formula; case; functional; remark; result
(110) surface of tungsten, initially bare, with 10.6 chlorine atoms added per square nanometer; recoil ejection of WCl from the surface, WCl group with 10 W–W bonds to the solid and its W at 2.38 Å below the outermost atom, launched as a whole along the outward normal, 0.85 nm² surface cell, T = 0 K; RPBE on r²SCAN geometries; the same calculation in r2SCAN missed its lab check on differences between elements' cohesive energies; energy to remove a neutral WCl fragment to infinity without any relaxation 7.37 eV
monoclinic ZrO₂; (Hf_Zr–Oᵢ) defect complex, charge -1, spin 1/2, about C1 symmetry, nucleus: Zr with 8 O at 2.07 to 2.36 Å, 2.21 Å from the atom with the most spin; PBEsol on HSE06 geometries; this charge is never the stable one; "⁹¹Zr quadrupole coupling constant C_Q 15.3 MHz; ∫(ρ↑ − ρ↓) dV over the atom's Voronoi cell -0.010 electrons"
SiH₂I₂ adsorbed on the Si-terminated (011) surface of MnP-type RhSi (axes b < a < c) with 8.2 I per nm² adsorbed beforehand; 1.58 nm² of surface per periodic cell; r²SCAN+rVV10//rev-vdW-DF2; "the same calculation in rev-vdW-DF2 missed its lab check on clean surfaces; an adsorbed state may be short-lived; it may split as it lands; it binds differently on the clean surface"; adsorption energy penalty vs. the clean surface (positive = weaker binding) 0.25 eV
4H-SiC; (O_C–Sc_Si) defect complex, 4H polytype, charge -1, on the C site with 4 Si at 1.88 to 1.90 Å and the Si site with 4 C at 1.88 to 1.89 Å, atom: Si with 1 O at 1.67 Å and 3 C at 1.84 to 1.89 Å, 1.7 Å from the defect; r²SCAN ΔSCF; "such values missed their lab check; the frozen core may make Si's shifts 10 to 20% too large"; "Si 2p core-level shift relative to the same site in the perfect crystal 0.48 eV; Si 2p binding energy minus its site-averaged value in the defect-free lattice 0.46 eV; initial-state contribution to the Si 2p core-level shift relative to the same site in the perfect crystal 0.33 eV; final-state term of the Si 2p CLS (referenced to the equivalent site in the defect-free bulk) 0.15 eV"